AgCs2SbBr6 double perovskite in Fm-3m, Se_Br center, 1 of 18 replaced
functional: DFT-PBEsol
computed largest energy gap near the Fermi level: 0.543 eV
computed E_gap (HOMO-LUMO): 0.000 eV
lab value: undoped AgCs2SbBr6 (double perovskite, Fm-3m): band gap 1.64 eV (indirect)